We ran r2SCAN+U shifted to the HSE06 gap on Rb₃PbNi₂F₉ (P3̄m1, No. 164) and found that its static index of refraction (electronic only) is 1.59, its optical dielectric constant is 2.53, its 589 nm refractive index is 1.61, its Δn (long-wavelength limit) is 0.006, its birefringence (λ = 589 nm) is 0.006 and its Abbe no. is 48.

We ran r2SCAN+U on ZnSc₂VO₆ (P1, No. 1) and found that its valence-band effective DOS at 300 K is 9.3e+20 per cm³, its E(VB) − E(VB−1) in the spin channel of the valence-band maximum is 1.38 eV and its energy spacing ΔE between the α- and β-spin valence-band tops is 1.42 eV.

When Mg2PuIrO8 (Cmmm) is calculated with r2SCAN meta-GGA, the distance to the convex hull is 37 meV atom⁻¹, the cohesive energy Ec is 5.15 eV/atom, the theoretical density is 7.39 g/cm³ and the ΔHf (incl. SOC) is -2.167 eV/atom.

We ran r2SCAN meta-GGA on Ca₂Fe₅B₄ (Fmmm, No. 69) and found that its DOS(EF) is 0.40 per eV per atom.

We ran r2SCAN meta-GGA on Gd2W3O12 (Pbcn) and found that its electric field gradient (EFG) Vzz at gadolinium nuclei is 4.34 ×10²¹ V/m², its gadolinium electric field gradient (EFG) asymmetry parameter is 0.27, its Gd quadrupolar coupling constant CQ (absolute value) is 133 MHz and its highest-frequency Gd NQR line is 67.5 MHz.

When Ta₃Rh (Pm3̄n, No. 223) is calculated with r2SCAN meta-GGA, the closest Ta–Ta contact distance is 2.57 Å and the Ta–Rh nearest-neighbor distance is 2.87 Å.

When K₃Tl₂AcO₆ (C2/m, No. 12) is calculated with HSE06 hybrid DFT, the calculated VBM–CBM gap is 2.11 eV.

When Ba2Bi2O5 (P4/mmm) is calculated with r2SCAN meta-GGA, the V/N is 18.1 Å^3/atom.

We ran r2SCAN meta-GGA on W₂MnRh₉ (P4/mmm, No. 123) and found that its enthalpy of formation is -0.28 eV/atom.

When ScTi3Ni4 (R-3m) is calculated with r2SCAN meta-GGA, the average interband ε₂ between 800 and 2500 nm is 43.

We ran r2SCAN+rVV10 shifted to the HSE06 gap on Fr₂KGdCl₆ (Fm3̄m, No. 225) and found that its static index of refraction (electronic only) is 1.62, its optical dielectric constant is 2.63, its 589 nm refractive index is 1.64, its Abbe no. is 54, its direct absorption onset at α = 1 μm⁻¹ is 6.42 eV and its calculated onset–gap separation (E_onset − E_gap) is 0.07 eV.

We ran r2SCAN meta-GGA on CuAg₂Au₂Zn (Pmc2₁, No. 26) and found that its reflectance at 450 nm is 56 %, its reflectance at 550 nm is 77 %, its reflectance at 633 nm is 87 % and its reflectance at 650 nm is 88 %.

When AuVI6 (C2/m) is calculated with r2SCAN+U+rVV10, the Fermi-level DOS including spin-orbit effects is 0.46 per eV per atom.

We ran r2SCAN+rVV10 on CsUSeS (R3m, No. 160) and found that its spectral position of the reflectivity minimum is 650 nm and its dip reflectivity R_dip is 11 %.

We ran r2SCAN meta-GGA on YbCo₅P₃ (Pnma, No. 62) and found that its 5d-projected electron count per Yb site in the occupied bands is 2.5, its 4f-projected electron count per Yb site in the occupied bands is 13.6, its Yb 4f-band center vs. EF (occupied states) is -0.73 eV, its 3d-projected electron count per Co site in the occupied bands is 7.9, its Co 3d-band center vs. EF (occupied states) is -2.23 eV and its 3p-projected electron count per P site in the occupied bands is 3.7.

When Zr₆C₂O₃N (C2/m, No. 12) is calculated with r2SCAN meta-GGA, the Zr–C nearest-neighbor distance is 2.25 Å, the Zr–N nearest-neighbor distance is 2.26 Å and the Zr–O nearest-neighbor distance is 2.37 Å.

We ran r2SCAN+rVV10 on RbCuICl₆ (C2, No. 5) and found that its V/N is 30.4 Å^3/atom.

Experimentally, HfNiSn (F-43m) has a density of 10.5 g/cm³ (AgAsMg type, powder, X-ray density). We ran r2SCAN meta-GGA on half-Heusler hafnium nickel tin (F4̄3m, No. 216) and found that its distance to the convex hull is 0.0 meV atom⁻¹, its cohesive energy Ec is 5.44 eV/atom, its theoretical density is 10.54 g/cm³ and its ΔHf (incl. SOC) is -0.680 eV/atom.

When Fr2AgInI6 (Fm-3m) is calculated with HSE06 hybrid DFT, the calculated smallest valence-to-conduction band separation at the same k-point is 0.12 eV and the calculated band gap with SOC is 0.00 eV.

We ran r2SCAN meta-GGA on Ta₃Mn₂Fe (P4/mmm, No. 123) and found that its m(Mn) is -0.07 μB and its m(Fe) is 1.45 μB.

We ran r2SCAN+rVV10 on CsTlAgCl₃ (P2₁/m, No. 11) and found that its average Bader volume of Cs is 37.0 Å³, its average Bader volume of Tl is 31.1 Å³, its average Bader volume of Ag is 22.4 Å³ and its average Bader volume of Cl is 32.2 Å³.

We ran r2SCAN+rVV10 on CsRbTiTe₃ (C2/m, No. 12) and found that its electric field gradient (EFG) Vzz at cesium nuclei is 3.37 ×10²¹ V/m², its cesium electric field gradient (EFG) asymmetry parameter is 0.90, its Cs quadrupolar coupling constant CQ (absolute value) is 0.280 MHz, its highest-frequency Cs NQR line is 0.055 MHz, its electric field gradient (EFG) Vzz at rubidium nuclei is -1.97 ×10²¹ V/m² and its rubidium electric field gradient (EFG) asymmetry parameter is 0.54.

When LaAuCd (P6̄2m, No. 189) is calculated with r2SCAN meta-GGA, the enthalpy of formation is -0.74 eV/atom.

We ran r2SCAN+U on Ra₄YbMn₃O₁₂ (R3̄m, No. 166) and found that its net magnetization is 0.05 μB per atom.

When CaIn₂I₂Br₂ (C2/m, No. 12) is calculated with r2SCAN+rVV10 shifted to the HSE06 gap, the n(589 nm) nearly ⊥ ab is 2.28, the refractive index n along [010] at λ = 589 nm is 2.31 and the refractive index at 589 nm in a direction 6° from the a axis is 2.41.

When CsPdPuCl6 (P312) is calculated with r2SCAN+U, the saturation magnetisation μ_0M_s is 0.11 T.

We ran HSE06 hybrid DFT on CaPdTe (P6₃mc, No. 186) and found that its calculated smallest valence-to-conduction band separation at the same k-point is 0.23 eV, its calculated band gap with SOC is 0.12 eV and its calculated SOC-corrected minimum direct gap is 0.12 eV.

When Sr2MnTiO6 (P4/mmm) is calculated with r2SCAN+U shifted to the HSE06 gap, the calculated onset–gap separation (E_onset − E_gap) is 0.49 eV, the direct absorption onset at α = 10 μm⁻¹ is 3.26 eV, the direct contribution to the absorption coefficient at 589 nm is 0.00 per μm and the ideal solar cell efficiency for a 0.5 μm thick absorber with direct absorption only is 5.5 %.

When CaCr2As2 (I4/mmm) is calculated with r2SCAN meta-GGA, the Cr–As nearest-neighbor distance is 2.51 Å and the Ca–As nearest-neighbor distance is 3.22 Å.

We ran r2SCAN+U on Fr₂MnV₂O₆Br₂ (Cmm2, No. 35) and found that its V/N is 23.1 Å^3/atom.

When Ca₇MnN₆ (Pbcn, No. 60) is calculated with r2SCAN meta-GGA, the V/N is 15.4 Å^3/atom.

When Sc₆IrZn₅ (Cmmm, No. 65) is calculated with r2SCAN meta-GGA, the real part of the dielectric constant at a wavelength of 633 nm is 0.90 and the imaginary part of the dielectric function at 633 nm is 17.